Computed values

amorphous Ge₀.₄₇Se₀.₃₄Ga₀.₁₉ by r2SCAN+rVV10 (remark: a learned potential made the glass; this method failed its lab check; its conductivities tend to be low) → κAF(100 K) 0.237 W/(m·K), κAF(150 K) 0.262 W/(m·K), κAF(200 K) 0.273 W/(m·K), κAF(250 K) 0.278 W/(m·K), κAF(400 K) 0.284 W/(m·K), κAF(500 K) 0.286 W/(m·K)
amorphous Si90Y10 oxynitride with 48% N by r2SCAN+rVV10 (remark: a learned potential made the glass) → cv (harmonic, 500 K) 0.871 kJ/(kg K), cv (harmonic, 600 K) 0.930 kJ/(kg K)
amorphous aluminum hafnium oxynitride (Al₀.₅₉Hf₀.₄₁O₁.₂₈₃N₀.₂₈₂) by r2SCAN+rVV10 (remark: a learned potential made the glass) → density (d) 6.293 g/cm3, modulus of elasticity in tension 152.950 GPa, mean cationic coordination number ⟨CN⟩ 5.090, average bond length 1.962 Å, formation energy E_f -3.045 eV per atom
amorphous Al₀.₄₈Si₀.₂₄B₀.₁₉Zr₀.₀₉Ox by r2SCAN+rVV10 (remark: a learned potential made the glass) → cv (harmonic, 500 K) 0.941 kJ/(kg K), cv (harmonic, 600 K) 0.998 kJ/(kg K)
amorphous Fe87Zr13 by DFT-r2SCAN (remark: a learned potential made the glass) → mass per unit volume 7.50 g/cm3
W₀.₇₈Ti₀.₂₂ glass by DFT-r2SCAN (remark: a learned potential made the glass; some cells are partly ordered; not converged) → 300 K thermopower 1.1 μV/K
amorphous silicon-nitrogen-oxygen (40 at.% Si, 40 at.% N and 20 at.% O), interstitial Ni, mean over sites, Fermi level at the valence band's top, against fcc Ni by DFT-r2SCAN (remark: the same calculation in HSE06 failed its lab check in oxides; a learned potential made the glass) → defect formation enthalpy in charge state +2 0.20 eV, defect formation enthalpy in charge state +1 0.24 eV, defect formation enthalpy in charge state 0 1.97 eV
amorphous Si78P22 oxide by r2SCAN with HSE06's shift (remark: a learned potential made the glass) → calculated Tauc band gap 7.889 eV, index of refraction at 633 nm 1.479
amorphous As₀.₃Ge₀.₃Te₀.₂₈Se₀.₁₂ by r2SCAN+rVV10 (remark: a learned potential made the glass; this method failed its lab check; its conductivities tend to be low) → AF thermal conductivity at 300 K 0.149 W/(m·K), thermal diffusivity α at 300 K 0.111 mm²/s
amorphous Ti₀.₅₆Zr₀.₃₅Al₀.₀₉Ox by r2SCAN+rVV10 (remark: a learned potential made the glass; this method failed its lab check; its conductivities tend to be low) → κAF(100 K) 0.501 W/(m·K), κAF(150 K) 0.736 W/(m·K), κAF(200 K) 0.908 W/(m·K), κAF(250 K) 1.03 W/(m·K), κAF(400 K) 1.23 W/(m·K), κAF(500 K) 1.30 W/(m·K)
amorphous Hf46Al25Zr17Si12 oxide by r2SCAN+rVV10 (remark: a learned potential made the glass) → mass per unit volume 6.71 g/cm3
amorphous tin-arsenic-antimony-tellurium (10 at.% Sn, 50 at.% As, 10 at.% Sb and 30 at.% Te) by r2SCAN+rVV10 (remark: a learned potential made the glass; this method failed its lab check; its conductivities tend to be low) → κAF(100 K) 0.144 W/(m·K), κAF(150 K) 0.150 W/(m·K), κAF(200 K) 0.153 W/(m·K), κAF(250 K) 0.154 W/(m·K), κAF(400 K) 0.155 W/(m·K), κAF(500 K) 0.156 W/(m·K)
amorphous Ge50Si14Se36 by r2SCAN+rVV10 (remark: a learned potential made the glass) → cv (harmonic, 500 K) 0.352 kJ/(kg K), cv (harmonic, 600 K) 0.356 kJ/(kg K)
amorphous Hf58La42 oxide by DFT-r2SCAN (remark: a learned potential made the glass) → static dielectric constant 22.718
amorphous aluminum silicon oxynitride (Al₀.₆₅Si₀.₃₅O₀.₈₉₁N₀.₅₂₃) by DFT-r2SCAN (remark: a learned potential made the glass) → static dielectric constant 8.704
amorphous Si₃N₄, Y incorporated on the Si site, mean over sites, Fermi level at the valence band's top, against hcp Y and Si by DFT-r2SCAN (remark: the same calculation in HSE06 failed its lab check in oxides; a learned potential made the glass) → defect formation enthalpy in charge state 0 1.80 eV, defect formation enthalpy in charge state -1 2.14 eV
amorphous La₀.₉₅Zr₀.₀₅Ox by r2SCAN with HSE06's shift (remark: a learned potential made the glass) → calculated Tauc band gap 4.851 eV, index of refraction at 633 nm 2.074
amorphous Si₀.₇₄Sr₀.₂₆Ox by r2SCAN+rVV10 (remark: a learned potential made the glass) → cv (harmonic, 500 K) 0.776 kJ/(kg K), cv (harmonic, 600 K) 0.821 kJ/(kg K)
amorphous Al2O3, Au on Al's site by DFT-HSE06 (remark: this method failed its lab check; a learned potential made the glass; the carrier often lies away from the defect) → std. dev. of the +1/0 charge transition level (above VBM, over sites) 0.29 eV
amorphous Ge₀.₄₂Sb₀.₂₄Se₀.₂₃Te₀.₁₁ by r2SCAN+rVV10 (remark: a learned potential made the glass) → cv (harmonic, 100 K) 0.198 kJ/(kg K), cv (harmonic, 150 K) 0.232 kJ/(kg K), cv (harmonic, 200 K) 0.247 kJ/(kg K), cv (harmonic, 250 K) 0.255 kJ/(kg K), cv (harmonic, 300 K) 0.260 kJ/(kg K), cv (harmonic, 400 K) 0.265 kJ/(kg K)
amorphous HfO2, Au on Hf's site, mean over sites, Fermi level at the valence band's top, against fcc Au and hcp Hf by DFT-r2SCAN (remark: the same calculation in HSE06 failed its lab check; a learned potential made the glass) → defect formation enthalpy in charge state 0 12.29 eV, defect formation enthalpy in charge state -1 12.61 eV, defect formation enthalpy in charge state -2 14.81 eV, defect formation enthalpy in charge state -3 16.70 eV
amorphous In₀.₅Sn₀.₂₅Zn₀.₁₉W₀.₀₆Ox by r2SCAN+rVV10 (remark: a learned potential made the glass) → density (d) 6.652 g/cm3, modulus of elasticity in tension 98.180 GPa, mean cationic coordination number ⟨CN⟩ 5.436, average bond length 2.092 Å, formation energy E_f -1.779 eV per atom
amorphous Sb19Si12Se41Te28 by r2SCAN+rVV10 (remark: a learned potential made the glass; this method failed its lab check; its conductivities tend to be low) → AF thermal conductivity at 300 K 0.131 W/(m·K), thermal diffusivity α at 300 K 0.109 mm²/s
amorphous Hf₀.₅₆Al₀.₄₄Ox by r2SCAN+rVV10 (remark: a learned potential made the glass) → κ_min (Cahill-Pohl, 300 K) 1.1 W/(m·K), glass-limit thermal conductivity from Cahill's formula for T ≫ ΘD 1.2 W/(m·K), longitudinal speed of sound 5.51 km s⁻¹, transverse sound speed cT 2.86 km s⁻¹